Simulation summary

Task: estimate the r2SCAN result for one extra H2O molecule (intact or dissociated into two OH groups) in low-density a-InGaZnO₄ (5.53 g/cm³) (charge 0, as two hydroxyls, with O bonded to Ga at 1.87 Å, Zn at 1.94 Å, and O bonded to Zn at 2.02 Å, Zn at 2.02 Å, In at 2.42 Å) (remark: a learned potential made the glass).
Answer: highest local vibrational mode frequency of the defect (harmonic, frozen host) 3178 cm-1 and avg. Bader charge per atom of that O -1.30 e

Task: estimate the r2SCAN result for fluorine substituting for oxygen in amorphous indium gallium zinc oxide (In:Ga:Zn = 3:2:1) (net charge +1, threefold-coordinated fluoride, F–In distances 2.19, 2.31, 2.41 Å) (remark: a learned potential made the glass).
Answer: highest local vibrational mode frequency of the defect (harmonic, frozen host) 321 cm-1 and Bader charge on that F atom -0.79 e

Task: estimate the r2SCAN result for interstitial chlorine in amorphous indium gallium zinc oxide (In:Ga:Zn = 2:3:1) (charge -1, as a chloride ion, with Cl bonded to In at 2.54 Å, Ga at 2.56 Å) (remark: a learned potential made the glass).
Answer: highest local vibrational mode frequency of the defect (harmonic, frozen host) 250 cm-1 and Bader charge on that Cl atom -0.67 e

Q: What does r2SCAN give for chlorine substituting for oxygen in amorphous indium gallium zinc oxide (In:Ga:Zn = 1:1:4) (charge -1, as a chloride ion, with two electrons trapped near it, with Cl bonded to Zn at 2.28 Å, Zn at 2.37 Å) (remark: a learned potential made the glass)?
A: The highest local vibrational mode frequency of the defect (harmonic, frozen host) is 256 cm-1 and the Bader charge on that Cl atom is -0.67 e.

Q: What does r2SCAN give for one added water molecule (whole or as two hydroxyls) in amorphous Ga-Zn oxide (Ga:Zn = 2:1) (charge 0, as two hydroxyls, with O bonded to Ga at 1.88 Å, Ga at 1.95 Å, and O bonded to Ga at 1.83 Å) (remark: a learned potential made the glass)?
A: The highest local vibrational mode frequency of the defect (harmonic, frozen host) is 3571 cm-1 and the avg. Bader charge per atom of that O is -1.31 e.

Task: estimate the r2SCAN result for interstitial oxygen in amorphous indium gallium oxide (In:Ga = 2:1) (charge -2, as an oxide ion, with O bonded to Ga at 1.88 Å, Ga at 1.95 Å, In at 2.24 Å) (remark: a learned potential made the glass).
Answer: highest local vibrational mode frequency of the defect (harmonic, frozen host) 591 cm-1 and Bader charge on that O atom -1.33 e

Task: estimate the r2SCAN result for interstitial fluorine in amorphous indium gallium oxide (In:Ga = 1:2) (charge -1, as a fluoride ion, with F bonded to In at 2.11 Å, Ga at 2.12 Å, In at 2.46 Å) (remark: a learned potential made the glass).
Answer: highest local vibrational mode frequency of the defect (harmonic, frozen host) 423 cm-1 and Bader charge on that F atom -0.81 e

Task: estimate the r2SCAN result for N on O's site in amorphous In-Ga-Zn oxide (In:Ga:Zn = 2:1:1) (charge -1, as a nitride ion, with N bonded to Ga at 1.86 Å, Zn at 1.98 Å, In at 2.12 Å, In at 2.24 Å) (remark: a learned potential made the glass).
Answer: highest local vibrational mode frequency of the defect (harmonic, frozen host) 719 cm-1 and Bader charge on that N atom -1.55 e

Task: estimate the r2SCAN result for interstitial fluorine in amorphous indium gallium zinc oxide (In:Ga:Zn = 10:1:1) (-1 charge state, F as fluoride coordinated to two In atoms at 2.07 and 2.21 Å) (remark: a learned potential made the glass).
Answer: highest local vibrational mode frequency of the defect (harmonic, frozen host) 399 cm-1 and Bader charge on that F atom -0.78 e

Task: estimate the r2SCAN result for chlorine interstitial in a-Ga₂O₃ (charge -1, as a chloride ion, with Cl bonded to Ga at 2.31 Å, Ga at 2.35 Å) (remark: a learned potential made the glass).
Answer: highest local vibrational mode frequency of the defect (harmonic, frozen host) 267 cm-1 and Bader charge on that Cl atom -0.62 e

Task: estimate the r2SCAN result for chlorine substituting for oxygen in amorphous indium gallium zinc oxide (In:Ga:Zn = 2:1:2) (charge +1, as a chloride ion, with Cl bonded to Zn at 2.38 Å, In at 2.50 Å, In at 2.61 Å, In at 2.72 Å) (remark: a learned potential made the glass).
Answer: highest local vibrational mode frequency of the defect (harmonic, frozen host) 289 cm-1 and Bader charge on that Cl atom -0.65 e

Q: What does r2SCAN give for a water interstitial (H2O or 2 OH) in amorphous In-Ga-Zn oxide of atomic ratio In:Ga:Zn = 1:2:1 (charge 0, as two hydroxyls, with O bonded to Ga at 1.94 Å, Zn at 2.23 Å, In at 2.29 Å, and O bonded to Ga at 2.10 Å, Ga at 2.13 Å, Zn at 2.44 Å) (remark: a learned potential made the glass)?
A: The highest local vibrational mode frequency of the defect (harmonic, frozen host) is 3694 cm-1 and the avg. Bader charge per atom of that O is -1.28 e.

Task: estimate the r2SCAN result for Cl on O's site in amorphous In-Ga-Zn oxide (In:Ga:Zn = 2:2:1) (charge +1, as a chloride ion, with Cl bonded to Ga at 2.32 Å, In at 2.54 Å, In at 2.55 Å) (remark: a learned potential made the glass).
Answer: highest local vibrational mode frequency of the defect (harmonic, frozen host) 312 cm-1 and Bader charge on that Cl atom -0.60 e

Q: What does r2SCAN give for interstitial oxygen in amorphous indium gallium zinc oxide (In:Ga:Zn = 1:3:6) (charge -2, as an oxide ion, with O bonded to Zn at 2.00 Å, Zn at 2.09 Å, Zn at 2.10 Å, Zn at 2.12 Å, Zn at 2.24 Å) (remark: a learned potential made the glass)?
A: The highest local vibrational mode frequency of the defect (harmonic, frozen host) is 470 cm-1 and the Bader charge on that O atom is -1.29 e.

Task: estimate the r2SCAN result for interstitial oxygen in amorphous indium gallium zinc oxide (In:Ga:Zn = 4:2:3) (charge -2, as an oxide ion, with O bonded to Zn at 1.95 Å, In at 2.19 Å, In at 2.22 Å, In at 2.31 Å) (remark: a learned potential made the glass).
Answer: highest local vibrational mode frequency of the defect (harmonic, frozen host) 539 cm-1 and Bader charge on that O atom -1.29 e

Q: What does r2SCAN give for fluorine substituting for oxygen in amorphous indium gallium zinc oxide (In:Ga:Zn = 4:1:1) (charge -1, as a fluoride ion, with two electrons trapped near it, with F bonded to In at 2.21 Å, In at 2.26 Å, In at 2.35 Å) (remark: a learned potential made the glass; in a larger cell the conduction band may take its electrons)?
A: The highest local vibrational mode frequency of the defect (harmonic, frozen host) is 331 cm-1 and the Bader charge on that F atom is -0.81 e.

Q: What does r2SCAN give for one added water molecule (whole or as two hydroxyls) in amorphous In-Ga-Zn oxide (In:Ga:Zn = 5:1:3) (charge 0, as two hydroxyls, with O bonded to In at 2.11 Å, Zn at 2.12 Å, In at 2.28 Å, and O bonded to Zn at 2.13 Å, In at 2.28 Å, Zn at 2.37 Å, Zn at 2.50 Å) (remark: a learned potential made the glass)?
A: The highest local vibrational mode frequency of the defect (harmonic, frozen host) is 3695 cm-1 and the avg. Bader charge per atom of that O is -1.29 e.

Q: What does r2SCAN give for interstitial chlorine in amorphous indium gallium oxide (In:Ga = 1:5) (charge -1, as a chloride ion, with Cl bonded to Ga at 2.27 Å, Ga at 2.60 Å) (remark: a learned potential made the glass)?
A: The highest local vibrational mode frequency of the defect (harmonic, frozen host) is 321 cm-1 and the Bader charge on that Cl atom is -0.67 e.

Q: What does r2SCAN give for Cl_O in amorphous Ga-Zn oxide (Ga:Zn = 1:5) (charge -1, as a chloride ion, with two electrons trapped near it, with Cl bonded to Zn at 2.38 Å, Zn at 2.41 Å, Zn at 2.60 Å, Zn at 2.77 Å) (remark: a learned potential made the glass; in a larger cell the conduction band may take its electrons)?
A: The highest local vibrational mode frequency of the defect (harmonic, frozen host) is 252 cm-1 and the Bader charge on that Cl atom is -0.67 e.

Task: estimate the r2SCAN result for interstitial fluorine in amorphous indium zinc oxide (In:Zn = 1:3) (-1 charge state, F as fluoride coordinated to one Zn (2.00 Å) and two In (2.36, 2.47 Å)) (remark: a learned potential made the glass).
Answer: highest local vibrational mode frequency of the defect (harmonic, frozen host) 355 cm-1 and Bader charge on that F atom -0.82 e

Task: estimate the r2SCAN result for interstitial fluorine in amorphous gallium zinc oxide (Ga:Zn = 5:1) (-1 charge state, F as fluoride coordinated to two Ga atoms at 1.94 and 2.02 Å) (remark: a learned potential made the glass).
Answer: highest local vibrational mode frequency of the defect (harmonic, frozen host) 423 cm-1 and Bader charge on that F atom -0.78 e

Q: What does r2SCAN give for chlorine substituting for oxygen in amorphous indium gallium zinc oxide (In:Ga:Zn = 1:4:1) (charge +1, as a chloride ion, with Cl bonded to Ga at 2.25 Å, Ga at 2.64 Å, In at 2.89 Å) (remark: a learned potential made the glass)?
A: The highest local vibrational mode frequency of the defect (harmonic, frozen host) is 279 cm-1 and the Bader charge on that Cl atom is -0.63 e.

Q: What does r2SCAN give for F on O's site in amorphous In-Zn oxide (In:Zn = 5:1) (charge +1, as a fluoride ion, with F bonded to In at 2.22 Å, In at 2.23 Å, In at 2.38 Å, In at 2.47 Å) (remark: a learned potential made the glass)?
A: The highest local vibrational mode frequency of the defect (harmonic, frozen host) is 405 cm-1 and the Bader charge on that F atom is -0.81 e.

Task: estimate the r2SCAN result for oxygen interstitial in a-In₂O₃ (charge -2, as an oxide ion, with O bonded to In at 2.02 Å, In at 2.05 Å, In at 2.08 Å) (remark: a learned potential made the glass).
Answer: highest local vibrational mode frequency of the defect (harmonic, frozen host) 693 cm-1 and Bader charge on that O atom -1.29 e